Calculated properties

Task: estimate the r²SCAN result for potassium ferrite (space group Ima2).
Answer: crystal density 3.33 g/cm3 and cohesive energy Ec 4.58 eV/atom